(-111)-oriented monoclinic HfO2 after surface hydroxylation (2.3 × 10¹⁴ terminal and 2.3 × 10¹⁴ bridging OH groups/cm²), C atom (bonded to H, 2 C and Hf; one of 10 alike) of intact adsorbed HfCp2Me2, at a coverage of 0.76/nm² by r2SCAN ΔSCF on r2SCAN+rVV10 geometries (remark: its lab check passed, but had no case like this) => C 1s BE (vs. E_vac of the adsorbate-free surface, one-point calibration to experiment) 290.05 eV
amorphous SiO2 with surface densities of 2.1 OSi(CH3)3 and 2.1 OH per nm², surface C atom (bonded to 3 H, and to C of the adsorbate; 1.7 Å above the adsorbate-free surface's top heavy atom) beside reacted butanal (turned into C5H11O (with CH3 from the slab, on Si)), at a coverage of 0.69/nm² by PBEsol ΔSCF on r2SCAN+rVV10 geometries (remark: its lab check passed, but had no case like this; one small patch, and a learned potential made the glass; the surface is metastable, as it has a lower form; other products may be lower) => C 1s BE (vs. E_vac of the adsorbate-free surface, one-point calibration to experiment) 289.60 eV
α-Al2O3 (0001) (hydroxylated, bridging OH: 15.3 nm⁻²), C atom (in C10H24N3W; bonded to 3 H and C; one of 6 alike) of the adsorbed product of the step O-H* + W(NtBu)2(NMe2)2 → O-W(NtBu)2(NMe2)* + HNMe2, at a coverage of 0.73/nm² by HSE06 ΔSCF on r2SCAN+rVV10 geometries (remark: its lab check passed, but had no case like this; the product may have lower forms) => C 1s BE (vs. E_vac of the adsorbate-free surface, one-point calibration to experiment) 288.59 eV
bare Mo(110), C atom (bonded to H and C, and to 3 Mo of the surface; one of 2 alike) of intact adsorbed C2H2, coverage 0.89 per nm² by RPBE ΔSCF on r2SCAN+rVV10 geometries => E_B(C 1s) (E_F = 0, calibrated to one experimental line) 283.62 eV
clean W(110), C atom (in CO; bonded to O, and to 4 W of the surface) of the adsorbed product of the step W(CO)5* → W(CO)4* + CO* (earlier: W(CO)6 dissociates at its bond to CO), at a coverage of 0.88/nm² by PBEsol ΔSCF on r2SCAN+rVV10 geometries (remark: its lab check passed, but had no case like this; the product may have lower forms) => E_B(C 1s) (E_F = 0, calibrated to one experimental line) 284.91 eV
bare GaN(10-10), C atom (in C2H5; bonded to 2 H and C, and to Ga of the surface; one of 2 alike) of reacted AlEt3 (split into C2H5Al (on Ga and N) and 2 × C2H5 (on Ga)), coverage 1.01 per nm² by HSE06 ΔSCF on r2SCAN+rVV10 geometries (remark: its lab check passed, but had no case like this; other products may be lower) => C 1s BE (vs. E_vac of the adsorbate-free surface, one-point calibration to experiment) 288.56 eV
bare Ir(111), C atom (bonded to 3 H and Si; one of 2 alike) of intact adsorbed SiMe2Cl2, coverage 0.98 per nm² by r2SCAN ΔSCF on r2SCAN+rVV10 geometries (remark: its lab check passed, but had no case like this; at best metastable, as a reacted form is lower) => E_B(C 1s) (E_F = 0, calibrated to one experimental line) 283.92 eV
hydroxylated wurtzite ZnO(0001), with 5.6 bridging OH per nm², C atom (in C7H19N2Sn; bonded to H, 2 C and Sn) of the adsorbed product of the step O-H* + Sn(iPr)(NMe2)3 → O-Sn(iPr)(NMe2)2* + HNMe2, coverage 0.92 per nm² by HSE06 ΔSCF on r2SCAN+rVV10 geometries (remark: its lab check passed, but had no case like this; the slab has an unscreened polarization field; the slab's own field lowers the top's lines by roughly 0.2 eV against the substrate's; the product may have lower forms) => C 1s BE (vs. E_vac of the adsorbate-free surface, one-point calibration to experiment) 288.25 eV
bare Cu2O (111) substrate, C atom (in C2H5Zn; bonded to 2 H, C and Zn) of reacted ZnEt2 (split into C2H5Zn (on Cu and O) and C2H5O (with O from the slab, with no bond to the surface)), at a coverage of 0.81/nm² by HSE06 ΔSCF on r2SCAN+rVV10 geometries (remark: its lab check passed, but had no case like this; another termination may be more stable; the surface is metastable, as it has a lower form; includes a rearrangement of the slab; other products may be lower) => C 1s BE (vs. E_vac of the adsorbate-free surface, one-point calibration to experiment) 289.35 eV
hydroxylated anatase TiO2(001), with 4.7 terminal OH per nm², C atom (in C4H11O3Ti; bonded to 3 H and C; one of 2 alike) of the adsorbed product of the step O-Ti(OEt)3* + H2O → O-Ti(OH)(OEt)2* + EtOH (earlier: Ti(OEt)4 monomer binds at O-H and loses OEt as EtOH), coverage 0.78 per nm² by PBEsol ΔSCF on r2SCAN+rVV10 geometries (remark: its lab check passed, but had no case like this; the real surface's full reconstruction is left out; the product may have lower forms) => C 1s BE (vs. E_vac of the adsorbate-free surface, one-point calibration to experiment) 289.93 eV
bare, distorted (100) surface of cubic TaN, C atom (bonded to 3 H and Ga) of intact adsorbed GaMe3, at a coverage of 0.65/nm² by r2SCAN ΔSCF on r2SCAN+rVV10 geometries (remark: its lab check passed, but had no case like this; the thin slab distorts; the surface is metastable, as it has a lower form; the slab is probably too thin, so it may be 0.4 eV off) => E_B(C 1s) (E_F = 0, calibrated to one experimental line) 284.58 eV
clean m-ZrO2(-111), C atom (bonded to 2 H, N and C; one of 3 alike) of intact adsorbed Zr(NEtMe)4, at a coverage of 0.75/nm² by HSE06 ΔSCF on r2SCAN+rVV10 geometries (remark: its lab check passed, but had no case like this) => C 1s BE (vs. E_vac of the adsorbate-free surface, one-point calibration to experiment) 290.35 eV